Calculated properties

Within DFT (r2SCAN), Cu3Ag (C2/m) is found to have a mean interband ε2 from 800 to 2500 nm of 2.5.
ZrCrAl6 (P4/mmm) was studied in DFT (r2SCAN), where its mean interband ε2 from 800 to 2500 nm equals 25.
Rh2ZnGa2 (P4/mbm) was studied in DFT (r2SCAN), where its mean interband ε2 from 800 to 2500 nm equals 19.
Within DFT (r2SCAN), TiRh3Zn2 (Cmmm) is found to have a mean interband ε2 from 800 to 2500 nm of 34.
CaPd2P2 (I4/mmm) was studied in DFT (r2SCAN), where its mean interband ε2 from 800 to 2500 nm equals 9.8.
Ho3WB7 (Cmcm) was studied in DFT (r2SCAN), where its mean interband ε2 from 800 to 2500 nm equals 26.
Nb6FeGa2 (P-62m) was studied in DFT (r2SCAN), where its mean interband ε2 from 800 to 2500 nm equals 48.
Within DFT (r2SCAN), Nb6NiAl2 (P-62m) is found to have a mean interband ε2 from 800 to 2500 nm of 44.
Within DFT (r2SCAN), Ti5CoNi4 (P4/mmm) is found to have a mean interband ε2 from 800 to 2500 nm of 32.
Sc4Rh2Pd (R-3m) was studied in DFT (r2SCAN), where its mean interband ε2 from 800 to 2500 nm equals 30.
HfTiZn (I4mm) was studied in DFT (r2SCAN), where its mean interband ε2 from 800 to 2500 nm equals 23.
Within DFT (r2SCAN), LaY2Ni2B2N3 (I4/mmm) is found to have a mean interband ε2 from 800 to 2500 nm of 11.
Within DFT (r2SCAN), BaCu12Si6 (R-3m) is found to have a mean interband ε2 from 800 to 2500 nm of 43.
Within DFT (r2SCAN), Fe3In2S2 (R-3m) is found to have a mean interband ε2 from 800 to 2500 nm of 27.
Within DFT (r2SCAN), Rh2ZrSn (I4/mmm) is found to have a mean interband ε2 from 800 to 2500 nm of 18.
Within DFT (r2SCAN), TiPd5Al (P4/mmm) is found to have a mean interband ε2 from 800 to 2500 nm of 15.
Sc3Au4Ge2Si2 (Immm) was studied in DFT (r2SCAN), where its mean interband ε2 from 800 to 2500 nm equals 23.
Zr5Si3 (I4/mcm) was studied in DFT (r2SCAN), where its mean interband ε2 from 800 to 2500 nm equals 39.
Within DFT (r2SCAN), CrB-type ThRh is found to have a mean interband ε2 from 800 to 2500 nm of 23.
Within DFT (r2SCAN), LaPdAs (P-6m2) is found to have a mean interband ε2 from 800 to 2500 nm of 5.2.
Li6Sr3Pb5 (Immm) was studied in DFT (r2SCAN), where its mean interband ε2 from 800 to 2500 nm equals 21.
Within DFT (r2SCAN), HfRhIn5 (P4/mmm) is found to have a mean interband ε2 from 800 to 2500 nm of 26.
Within DFT (r2SCAN), Ca3Pt3CuAs4 (Pmmm) is found to have a mean interband ε2 from 800 to 2500 nm of 21.
Ir2NiGe (Fmmm) was studied in DFT (r2SCAN), where its mean interband ε2 from 800 to 2500 nm equals 59.